{"compound": "unsupported (010) nanosheet comprising 6 cationic layers of antipolar Pbca-HfO₂", "system": "indexed on a 10.0 × 5.2 × 5.0 Å cell, in-plane lattice relaxed, with areas as cut, bare", "method": "one-shot HSE06 on r²SCAN+rVV10 orbitals and geometries", "remark": "not checked against measurements", "surface energy (mean of both faces) [J/m2]": 1.71, "energy relative to the bulk monoclinic (P21/c) phase [meV per cation]": 504.3, "energy of the crystal that it was cut from relative to the bulk monoclinic (P21/c) phase [meV per cation]": 56.9}
{"compound": "free-standing ZrO₂ slab (parent phase: tetragonal P42/nmc, orientation: (100), cation layers: 8)", "system": "indexed on a 3.6 × 3.6 × 5.2 Å cell, with 3 HCl taken up on each face per 37 Å² cell", "method": "one-shot HSE06 on r²SCAN+rVV10 orbitals and geometries", "remark": "not checked against measurements", "surface energy (mean of both faces, relative to the crystal and free HCl at 0 K) [J/m2]": -0.26, "energy relative to the bulk monoclinic (P21/c) phase and free HCl at 0 K [meV per cation]": 20.2, "energy of the crystal that it was cut from relative to the bulk monoclinic (P21/c) phase [meV per cation]": 96.6}